DFT results

Within DD-PBE0 on HSE06 geometries, V_Mg–H_i in rocksalt magnesium oxide (charge +1, spin 1, about Cs symmetry, nucleus: Mg with 6 O at 2.00 to 2.23 Å, 4.81 Å from the atom with the most spin) (remark: HSE06, which gave the structure, may spread the hole too far; the isotropic part lacks core polarization) is found to have an isotropic ²⁵Mg hyperfine coupling a of 2.91 MHz and an axial ²⁵Mg hyperfine coupling b (A∥ = a + 2b) of -0.44 MHz.